Within HSE06 (relaxed in HSE06), O interstitial in amorphous InGaZnO4 (at a site where it rests at charge 0 as a peroxide ion, with O bonded to Ga at 2.00 Å, Zn at 2.28 Å, and O bonded to Ga at 1.93 Å, Zn at 2.14 Å, In at 2.43 Å, Fermi level at the conduction band minimum, against ½O2) (remark: a learned potential made the glass; not checked against measurements, and a related check on crystals missed; one site in one model) is found to have a formation energy of the defect in the -1 charge state of -0.05 eV. Vacancy-mediated Li diffusion in OsAl (Pm-3m) (on Os's site, paired with a vacancy of Os, rich limits set by the pure elements or spontaneous vacancies, ignoring other compounds) was studied in r²SCAN (remark: this method missed its lab check; an upper bound; diffusion in real samples may be far faster), where its Q with thermal equilibrium vacancies (Os-rich limit) equals 4.11 eV and its Q with thermal equilibrium vacancies (Al-rich limit) equals 3.22 eV. Within HSE06 on r2SCAN+rVV10 geometries, layered hexagonal (held flat) ZnO with Na on 8.33% of the cation sites and Al on 8.33% of the cation sites (stress-free, one quasi-random Zn40Na4Al4O48 cell) (remark: not checked against measurements) is found to have a ΔE_VBM with respect to the wurtzite phase (aligned at anion sites) of -0.09 eV and a CBO with respect to the wurtzite phase (anion-aligned, positive if higher than in wurtzite) of 0.08 eV. an O vacancy with added 2 F near the interface of amorphous HfO2 on amorphous SiO2 (model 2) (1.0 Å into the amorphous HfO2 from interface 1) was studied in HSE06 (remark: one site in one model; a lower structure may be missing; not checked against measurements), where its E_bind(2 F) referenced to free atoms, positive for binding, at EF = EV of a-HfO2 equals 4.54 eV and its Eb relative to 2 free F atoms (positive if bound), EF at midgap of a-HfO2 equals 10.09 eV. Within HSE06, vanadium incorporated on the Y sublattice in cubic Y2O3 (on the Y site with 6 O neighbours at a mean 2.28 Å, net spin 1 μB at charge +3 and 0 μB at charge +2) (remark: the host also self-traps holes; from an extrapolated curve; such barriers missed their lab check, and real ones can be far lower) is found to have a Marcus activation energy for hole capture by the defect in charge state +2 of 0.19 eV. An ordered monolayer of the thiol C10H5F17S (R-SH → RS* + ½ H2, R = 1H,1H,2H,2H-perfluorodecyl) on Pt(111) (clean surface) (2.5 molecules per nm², 1 per cell) was studied in optB88-vdW on rev-vdW-DF2 geometries (remark: not checked against measurements), where its SAM formation energy per molecule vs the unfunctionalized surface and gas-phase precursor (negative if exothermic) equals -2.73 eV. Within HSE06 on r2SCAN geometries, bulk BAs (F-43m) in which C substitutes for 3.12% of the B (N_C = 1.1×10²¹ cm⁻³) (periodic array of neutral dopants, at the undoped r2SCAN lattice, no spin-orbit coupling) (remark: not checked against measurements) is found to have a computed band gap of the pristine host of 1.825 eV. The reaction Si-Si + HBr → Si-Br + H-Si of one molecule with one Si-Si bond in hydrogenated amorphous Si network (H12Si108) in which 10% of the atoms are H (at one 2.33 Å bond picked for a low transition state, with the attacked Si bonded to 4 Si, and the leaving Si to 4 Si at angles of 89°, 111° and 134° to the bond) was studied in PBE0-D3(BJ) on r2SCAN+rVV10 geometries (remark: barely checked against measurements; a learned potential made the glass; other bonds change too; probably about 0.2 eV too low, to judge by coupled cluster on molecules; the attacked bond doesn't fully break), where its energy barrier relative to the most stable pre-reaction complex at the bond equals 0.41 eV.